Calculated properties

Task: estimate the PBEsol ΔSCF on r²SCAN+rVV10 geometries result for a Sn atom (bonded to 2 N) of gaseous bis(bis(trimethylsilyl)amido)tin (Sn(hmds)2) (isolated molecule) (remark: its calibration, in a metal, may not carry over).
Answer: Sn 3d5/2 core-electron binding energy (CEBE) relative to vacuum after calibration to a single measured line 491.59 eV

Q: What does PBEsol ΔSCF on r²SCAN+rVV10 geometries give for a Sn atom (bonded to 3 Ru of the surface) of reacted SnCl4 (split into Sn (on Ru) and 4 × Cl (on Ru)) on bare Ru(0001) slab (at a coverage of 0.99/nm²) (remark: its lab check passed, but had no case like this; its calibration, in a metal, may not carry over; other products may be lower)?
A: The Fermi-referenced Sn 3d5/2 XPS binding energy calibrated to a single measured peak is 484.53 eV.

Q: What does r²SCAN ΔSCF on r²SCAN+rVV10 geometries give for a Sn atom (in C4H12N2Sn, which has no bond to the surface; bonded to 2 N) of reacted Sn(NMe2)4 (split into C7H21N3Sn (with CH3 from the slab, with no bond to the surface) and C2H6N (on Si)) on (101)-oriented α-cristobalite SiO₂ with 4.9 × 10¹⁴ surface Si-CH₃ groups/cm² (at a coverage of 0.61/nm²) (remark: its lab check passed, but had no case like this; its calibration, in a metal, may not carry over; other products may be lower)?
A: The Sn 3d5/2 core ionization energy (relative to the vacuum level of the surface with no adsorbate, calibrated using one experimental peak) is 490.15 eV.

Q: What does PBEsol ΔSCF on r²SCAN+rVV10 geometries give for a surface Sn atom (bonded to 6 O; 1.2 Å below the surface's top heavy atom; one of 6 alike) of bare (110) surface of rutile SnO₂ (remark: its lab check passed, but had no case like this; its calibration, in a metal, may not carry over)?
A: The Sn 3d5/2 core-electron binding energy (CEBE) relative to vacuum after calibration to a single measured line is 492.12 eV.

Task: estimate the HSE06 ΔSCF result for an added Sn atom (bonded to 6 O at 1.99 to 2.13 Å; 3.1 Å into the amorphous In3GaZn2O8 from the interface) at Sn on In's site with added H (charge +2; 4.4 Å into the amorphous In3GaZn2O8 from the interface) in a stack of amorphous In₃GaZn₂O₈ capped with amorphous HfO₂ (remark: atoms' shifts narrowly missed their lab check; one small model of the interface).
Answer: Sn 3d5/2 photoelectron binding energy Eb (from the a-In₃GaZn₂O₈ valence-band top, scale anchored to one experimental line) 485.07 eV

Q: What does RPBE ΔSCF on r²SCAN+rVV10 geometries give for a Sn atom (bonded to 3 N and C) of gaseous tris(dimethylamido)(methyl)tin (SnMe(NMe2)3) (isolated gas-phase molecule) (remark: its calibration, in a metal, may not carry over)?
A: The Sn 3d5/2 core-electron binding energy (CEBE) relative to vacuum after calibration to a single measured line is 491.32 eV.